Compound  Space group  Case  Functional  Remark  Result
the aqueous cleavage of the Si-O bond of Si(NH2)3-OSiH3 (a cluster model of silicon oxynitride) by H2PO4⁻  -  3 further explicit waters, etchant at 1 mol/L, associative path  ωB97M-V/SMD//B3LYP-D4  this method missed its lab check  electronic energy change from the isolated reactants to intermediate 3 (adduct) -68.5 kJ/mol; electronic energy of the fourth transition state relative to the separated reactants (Si-O forms) -50.1 kJ/mol; ΔE(INT4, adduct) vs. separated reactants -171.6 kJ/mol; ΔE_elec(TS5), H transfer, referenced to separated reactants -83.7 kJ/mol; electronic energy of the fifth intermediate (adduct) relative to the separated reactants -120.5 kJ/mol; electronic energy of the sixth transition state relative to the separated reactants (Si-O breaks and H transfer) -56.2 kJ/mol
TiSi2(001) (Strukturbericht C54, clean surface)  -  W atom (in C6O5W; bonded to 6 C) of reacted W(CO)6 (split into C6O5W (on Si and Ti) and O (on Si and Ti)), coverage 0.64 × 10¹⁴ cm⁻²  r2SCAN on r2SCAN+rVV10 geometries  the thin slab distorts; the surface is metastable, as it has a lower form; other products may be lower  net Bader charge of the tungsten atom in the ground state 1.56 e; final-state Bader charge of W, including the core-hole charge 1.27 e; Bader electrons gained by the adsorbate upon core-hole creation (overestimates the charge transfer) 0.65
α-cristobalite SiO2(101) surface with 4.9 single silanol groups per nm²  -  N atom (in C6H17N3Zr; bonded to 2 C and Zr; accepting an H bond from O) of the adsorbed product of the step O-Zr(NMe2)3* + O → O-Zr(NMe2)2(NMeCH2)* + OH (earlier: Zr(NMe2)4 binds at O-H and loses NMe2 as HNMe2), coverage 0.61 × 10¹⁴ cm⁻²  r2SCAN ΔSCF on r2SCAN+rVV10 geometries  not checked against measurements; the product may have lower forms  N 1s binding energy shift with respect to N bound to 2 C and one Zr in gas-phase TDMAZr 0.78 eV; initial-state term of the N 1s BE shift against N bonded to 2 C and Zr in tetrakis(dimethylamido)zirconium(IV) vapour 1.43 eV; final-state (screening) part of the N 1s shift relative to N bonded to 2 C and Zr in gaseous Zr(NMe2)4 -0.65 eV
clean InAs(110) surface  -  surface As atom (bonded to H and 3 In; 0.4 Å below the adsorbate-free surface's top heavy atom) beside the adsorbed product of the step H2O → OH* + H* (H2O dissociates at a bond to H), coverage 0.64 × 10¹⁴ cm⁻²  r2SCAN ΔSCF on r2SCAN+rVV10 geometries  its lab check passed, but had no case like this; its calibration, in a metal, may not carry over; the product may have lower forms  As 3d5/2 core-level binding energy (CLBE, from the surface's pre-adsorption vacuum level, aligned to one measured peak) 45.95 eV
Co/Si-terminated CoSi2(110) with adsorbed CH3N(CH3)CH2CH2NCH2  -  -  detailed balance with unit sticking on RPBE//rev-vdW-DF2  the same calculation in rev-vdW-DF2 missed its lab check on binding energies  desorption rate constant at 200 °C, log10(k/s⁻¹) 10.6; desorption rate constant at 300 °C, log10(k/s⁻¹) 12.3; desorption rate constant at 400 °C, log10(k/s⁻¹) 13.4
one In atom on free-standing monolayer 1H-MoS2 with two S vacancies, one in each face and as close as they can be, at 4% biaxial tension  -  -  rev-vdW-DF2 on r2SCAN+rVV10 geometries  the same calculation in r2SCAN+rVV10 missed its lab check; the saddle is unconfirmed  saddle-point energy for permeation relative to the free atom -0.66 eV; ETS for penetration vs. adatom on the pristine sheet 1.21 eV
a-InGaZnO (In:Ga:Zn = 3:1:1)  -  O atom (of a hydroxyl; neighbours Zn at 1.94 Å (which has 4 O), In at 2.29 Å (5 O), In at 2.33 Å (6 O); H at 0.969 Å; 0.97 Å from the defect) at interstitial H (charge +1; as a hydroxyl; nearest metals Zn at 2.3 Å, Zn at 2.5 Å, In at 2.6 Å, In at 2.8 Å and In at 2.8 Å)  LAK ΔSCF on r2SCAN geometries  a learned potential made the glass; includes a lasting rearrangement of the glass; without the cell's charged background, about 0.2 eV higher per unit of positive charge  O 1s chemical shift in binding energy, referenced to the average of all O sites in the defect-free film 1.45 eV
MoOCl4 adsorbed on the CH3-precovered Si-terminated Mo3Si(110) surface (5.9 CH3/nm²)  -  slab cell with a surface area of 1.35 nm²  rev-vdW-DF2  the layer rearranges into a higher form than its reference, and a lower one may exist  minimum adsorbate–surface Mo–Si distance 2.46 Å; nearest-neighbour distance from adsorbate Mo to surface Mo 3.33 Å; minimum adsorbate–surface Cl–Mo distance 2.41 Å; length of the longest Mo-Cl bond within the adsorbed species 2.67 Å; intramolecular Mo–O bond length of the adsorbed species 1.68 Å
zinc-blende InP  F-43m  N–vacancy defect pair (NP–VIn), charge -2, spin 1/2, about Cs symmetry, nucleus: P with 3 In at 2.55 to 2.56 Å, with the most spin  PBEsol on HSE06 geometries  -  site spin magnetisation (Voronoi-cell integration) 0.578 electrons
the gas-phase dissociation SeCl(NiPr2)⁻ (in loosely held pieces) → SeCl⁻ + NiPr2  -  -  ωB97M-V//ωB97X-D3(BJ)  not checked against measurements  E_diss at 0 K 1.72 eV
B2H6 on amorphous HfO2 with fluorine at 6.7 per nm²  -  coverage 0.84 × 10¹⁴ cm⁻², molecular state  r2SCAN+rVV10  not checked against measurements; one small patch, and a learned potential made the glass; the surface is metastable, as it has a lower form  E_ads (negative for stable adsorption) -0.57 eV
water attack that cleaves the Sn–N bond of the oxidized tin nitride surface model Sn(OH)3-NHSn(OH)3 in an aqueous medium  -  microsolvated by 3 additional waters, hydrolysis in pure water  LC-ωPBE-D3(BJ)/SMD//B3LYP-D4  this method missed its lab check; includes the metal's uptake of water; the metal may hold too few waters; forms with a further bridge, which can be much lower, were left out  free energy of the pre-reaction complex with respect to the isolated reactants at 25 °C -103.6 kJ/mol; ΔG of the product complex vs. separated reactants (25 °C) -109.1 kJ/mol
TiN(111) surface with every next-layer N site occupied by NH  -  reaction N-H* + BCl3 → N-BCl2* + HCl (first ligand exchange), in-plane supercell area 0.93 nm²  transition-state theory on RPBE//r2SCAN+rVV10  r2SCAN+rVV10 missed its lab check on barriers; this method's largest rise lies between other states  log10 of the number of barrier crossings per second per free site from the gas at 1 Torr, 100 °C -10.4; log10 of the number of barrier crossings per second per free site from the gas at 1 Torr, 200 °C -7.9; log10 of the number of barrier crossings per second per free site from the gas at 1 Torr, 300 °C -6.1; log10 of the number of barrier crossings per second per free site from the gas at 1 Torr, 400 °C -4.9
w-AlN  -  Sc–N defect pair (Sc_Al–N_i), q = +1, point group Cs  HSE06 at r2SCAN's lattice  -  N–N bond length at the defect 1.248 Å
atomic N adsorbed as a layer on the Si-terminated (111) face of NiSi2  -  nitrogen coverage 5.9 nm⁻²  r2SCAN+rVV10 on rescaled rev-vdW-DF2 geometries  the same calculation in rev-vdW-DF2 missed its lab check on pure metals; the layer reconstructs the surface, and other reconstructions may be lower  average adsorption energy per N atom relative to NH3(g) − 3/2 H2(g), negative if exothermic 1.09 eV
a-InGaZnO (In:Ga:Zn = 3:2:1)  -  In atom (bonded to 5 O; 3.12 Å from the defect) at interstitial H (charge +1; as a hydroxyl; nearest metals Zn at 2.4 Å, Ga at 2.5 Å, Zn at 2.5 Å, In at 2.9 Å and In at 3.1 Å)  r²SCAN  not checked against measurements; a learned potential made the glass; without the cell's charged background, about 0.2 eV higher per unit of positive charge; with the core hole its sign may differ  initial-state In 1s core-level shift (CLS) from the mean In binding energy in the defect-free film -0.12 eV; initial-state In 1s core-level binding energy shift relative to the same atom in the defect-free structure -0.06 eV